Formula, Space group, Method, Remark, Result
monoclinic Y₆Sn₂TeSe₃, "C2/m, monoclinic", r²SCAN+rVV10, -, V/N 26.8 Å³ per atom
Sr2Rh3Cu, R-3m, DFT (r2SCAN), "metallic, and in good metals electrons carry most of the heat", bulk-to-shear modulus ratio 2.55; longitudinal elastic wave velocity (vl) 4.35 km/s; shear wave velocity 2.21 km/s; average speed of sound 2.47 km/s; Debye temperature θD 277 K; κ_min 0.69 W m-1 K-1
Fe3Se4S2, Pm, DFT (r2SCAN), -, heat of formation -0.34 eV/atom
monoclinic Pb₂CdPuO₆, "C2/m, monoclinic", r²SCAN shifted to the HSE06 gap, -, n(0) 2.32; clamped-ion dielectric permittivity ε(∞) 5.38; refractive index n (λ = 589 nm) 2.45; long-wavelength Δn 0.107; birefringence at a wavelength of 589 nm 0.115; optical absorption edge at 1 μm⁻¹ (direct transitions only) 2.52 eV
hexagonal Sc₂Zn₆Ge₃, "P6̄2m, hexagonal", DFT (r2SCAN), -, dNN(Zn–Ge) 2.40 Å; dNN(Sc–Ge) 2.99 Å
monoclinic GeTeSe, "C2/m, monoclinic", r²SCAN+rVV10, -, lightness in the CIE L*a*b* color space 63; CIE 1976 a* coordinate -1; color parameter b* -2; chroma in the CIE L*a*b* colour space 2
hexagonal Ce₃PdPt₂Sn₃, "P6̄2m, hexagonal", DFT (r2SCAN), -, "per-atom electron population of the occupied Ce(5d) states 2.2; cerium 5d band centre (filled states only, Fermi level at zero) -2.86 eV; per-atom electron population of the occupied Ce(4f) states 1.2; cerium 4f band centre (filled states only, Fermi level at zero) -0.35 eV; per-atom electron population of the occupied Pd(4d) states 9.2; palladium 4d band centre (filled states only, Fermi level at zero) -3.79 eV"
tetragonal La₂Pt₃Ga₄Sn, "P4̄m2, tetragonal", DFT (r2SCAN), -, (ρλ)_max (worst transport axis) 44.0 ×10⁻¹⁶ Ω m²